Rb3Ca2Br7 (I4/mmm) / r2SCAN+rVV10 / net spin moment 0.00 μ_B/atom
MnFe6ZnC (I-4m2) / DFT-r2SCAN / largest site-resolved magnetic moment 3.52 μ_B / magnetic polarization J 2.04 T / unsigned degree of spin polarisation at EF 16 % / ferromagnetic stabilization energy relative to the lowest competing magnetic order 45 meV per magnetic atom
Mn2ScO4F (R-3m) / r2SCAN+U / ΔEf -2.68 eV/atom
Li5CrS3 (P4/nmm) / DFT-r2SCAN / largest site-resolved magnetic moment 3.59 μ_B / magnetic polarization J 0.00 T / ferromagnetic stabilization energy relative to the lowest competing magnetic order -631 meV per magnetic atom
LiLa2AsO6 (R-3) / G₀W₀@r2SCAN, before the exciton / theoretical fundamental gap from G0W0 without electron–hole interaction 7.03 eV
AgZnF3 (Pm-3m) / DFT-HSE06 / theoretical Eg 3.82 eV
cubic perovskite rubidium tin bromide / DFT-HSE06 / theoretical Eg 0.64 eV
RbZnScF6 (P4/nmm) / DFT-r2SCAN / theoretical density 3.79 g/cm^3 / energy relative to competing phases 32 meV/atom / cohesion energy 4.72 eV/atom
NaMgP (Pnma) / DFT-r2SCAN / theoretical density 2.17 g/cm^3 / cohesion energy 2.82 eV/atom
orthorhombic molybdenum nickel boride / DFT-PBE / theoretical Eg 0.00 eV; vs experiment: band gap 0 eV (metallic, no gap)
LiCu2Al (Fm-3m) / DFT-PBE / theoretical Eg 0.00 eV
lithium aluminum disulfide (Pna2_1) / an optimally tuned hybrid / theoretical Eg 6.46 eV